Calculated properties

With r2SCAN+rVV10, we obtain for an unsupported (100) nanosheet comprising 8 cationic layers of orthorhombic Pca21-HfO2 (polar axis [001], no adsorbates) (remark: not checked against measurements) a diagonal component of the surface stress tensor along the 5.01 Å cell edge (tension positive) of 1.35 N/m, a surface stress ⊥ 5.01 Å cell edge (+ tensile, − compressive) of 1.13 N/m and a magnitude of the shear component of the surface stress along the 5.01 Å axis of 5.84 N/m.